According to r²SCAN with half a core hole, the mean spectrum of 64 random O atoms in amorphous InGaZnO4 (cooled at 270 K/ps) (defect-free, 1 eV broadening, energy scale calibrated to ZnO's measured peak) (remark: such values missed their lab check; a learned potential made the glass) has an onset of the O K-edge absorption (where the cross-section reaches 0.25 Mb) of 531.82 eV, a centroid of the O K-edge absorption (over 528 to 548 eV) of 538.77 eV and a peak energy of the O K-edge absorption (the only peak) of 535.2 eV.